First-principles data

- bare Cu(100), ordered monolayer of the thiol C12H26S (R-SH → RS* + ½ H2, R = dodecyl), 3.94 molecules per nm², 1 per cell: rev-vdW-DF2 (remark: not checked against measurements; without the metal adatoms that real thiolates bind) average reaction energy per adsorbate (uncoated surface and gas as reference, negative = favourable) -2.41 eV, areal reaction energy ΔE/A (uncoated surface and gas as reference, ΔE < 0 favorable) -9.5 eV/nm²